According to DFT (PBEsol), Ba2ScBiSn2O9 [Cmmm, #65] has a median energy of the optical transitions of 6.311 eV.